{"compound": "DyNi47Cu16", "space_group": "I4/mmm", "method": "DFT-r2SCAN", "V/N [Å^3/atom]": 10.9}